With SevenNet-l3i5 (machine-learned potential), we obtain for Ti2MnRu (P4/mmm) an E_form of -0.6 eV per atom.
Calculations on Mo3W4N7 (P-6m2) ((11-20) in-plane biaxial strain of -2.4%) with r²SCAN yield a unit-cell parameter a of 2.823 angstrom, a c lattice constant of 19.70 angstrom, a ρ of 13.42 g/cm³, an average nearest-neighbor distance ⟨d_NN⟩ of 2.134 angstrom, a min. Mo–1NN distance of 2.170 angstrom and a largest Mo–ligand distance in the first coordination shell of 2.207 angstrom.
Calculations on Ni3PdGeSi (Pmma) (pressurized to 4.5 GPa) with r²SCAN yield an average DOS within approximately ±0.4 eV of the Fermi level of 0.519 states/eV per atom.
With GGA-PBE, we obtain for CuRh2 (I4/mcm) ((100) in-plane biaxial strain of +1%) a c lattice constant of 4.628 angstrom, a ρ of 10.71 g/cm³, an average nearest-neighbor distance ⟨d_NN⟩ of 2.458 angstrom, a min. Cu–1NN distance of 2.314 angstrom, a largest Cu–ligand distance in the first coordination shell of 2.570 angstrom and a strain along the (100) plane normal of -1.737 %.
Calculations on Ti3Ca2BaO9 (Cmmm) with GGA-PBE yield a computed direct gap E_g,dir of 2.114 eV.
Calculations on Sb2S2Te (I4/mmm) with PBE+D3(BJ) yield a volume of 25 Å^3/atom.
With MACE-MPA-0 (machine-learned potential), we obtain for NbTaLi2O6 (Pmm2) (remark: without LO-TO splitting) a top zone-centre optical mode of 842 cm-1.
Calculations on ZnMn2CdTe4 (Cm) ((001) in-plane biaxial strain of -2%) with GGA-PBE yield a computed electronic band gap of 0.2 eV.